Computed values

bond-scission step SiH3N(C(CH3)(NCH(CH3)2))(CH(CH3)2)(ad) → H(ad) + SiH2N(C(CH3)(NCH(CH3)2))(CH(CH3)2)(ad) on the Si-terminated (111) facet of CoSi2
functional: RPBE//rev-vdW-DF2
remark: the reactant is unbound in this method, so this means little
forward barrier E_a,fwd, referenced to the adsorbed reactant: 0.54 eV